r2SCAN+SOC gives the (0 0 1) facet of VMo2 in P21/m, #11 (14.9 Å film) a vacuum work function of 4.07 eV.

DFT (PBEsol) gives a thin (10-11)-oriented layer of Fe4Ni (about 8 Å thick ({733} on the underlying cubic axes), with Cu for the outermost Fe) a vacuum work function of 4.61 eV.

r2SCAN meta-GGA predicts that the (1 0 0) facet of NiAu2In in I4/mmm, #139 (8.1 Å film) has a vacuum work function of 4.69 eV.

DFT (PBEsol) predicts that the (1 0 0) facet of Ag2In2Sn in P4/mbm, #127 (4.1 Å film) has a vacuum work function of 4.05 eV.